Within r2SCAN+rVV10 with HSE06 band edges, Sb_{In} in In2AlSb3 (I-4m2, #119) is found to have a charge-state transition level (2+/+) referenced to the VBM of 0.16 eV, a charge-state transition level (2+/+) under the CBM of 0.78 eV, a charge-state transition level (+/0) referenced to the VBM of 0.54 eV and a charge-state transition level (+/0) under the CBM of 0.40 eV.
a (100)-oriented InCr2Se4 surface (Fd-3m, #227) (2 Se termination above 2 Cr) was studied in r²SCAN, where its work function φ equals 5.0 eV.
H_{i} in antifluorite dimagnesium germanide (in the growth limit that most favours this defect) was studied in r2SCAN with HSE06 band edges, where its formation energy in the +1 charge state with the Fermi level at the valence band maximum equals 1.46 eV and its formation energy in the -1 charge state with the Fermi level at the valence band maximum equals 2.12 eV.
Within r2SCAN with HSE06 band edges, Cl_{O} in Sc4In2O9 (P-3c1, #165) (Wyckoff position 6f (0.31, 0, 0.25)) is found to have a number of unpaired spins in charge state +1 of 0.00, a number of unpaired spins in charge state 0 of 1 and a number of unpaired spins in charge state -1 of 0.00.
Within r2SCAN with HSE06 band edges, P_{Si} in orthorhombic dicalcium silicide (in the growth limit that most favours this defect) (remark: further charges may be stable) is found to have a formation energy in the +1 charge state with the Fermi level at the valence band maximum of -0.30 eV and a formation energy in the 0 charge state with the Fermi level at the valence band maximum of 0.40 eV.
Within r²SCAN, dilute-limit Ru incorporation in WC-type molybdenum monophosphide (remark: it replaces Mo) is found to have an enthalpy of solution at saturation of 0.67 eV and a solute-induced volume change of -1.4 Å³ per solute atom.
a (001)-oriented SrFeF5 surface (P21/c, #14) (F termination above F and F, from the bulk band edges) was studied in HSE, where its electron affinity χ equals 4.8 eV.
a (111)-oriented sulvanite Cu3VS4 surface (3 Cu termination above S, from the bulk band edges) was studied in r²SCAN, where its ionization energy equals 6.0 eV.